Computed values

formula, symmetry, theory, remark, formation energy [eV per atom]
monoclinic CaPbBi2As2O12, "C2, No. 5", DFT (LDA), doubtful: it includes the strain energy of another functional's geometry, -1.60
hexagonal Cr4AlGeC2, "P-6m2, No. 187", DFT-PBEsol, -, -0.19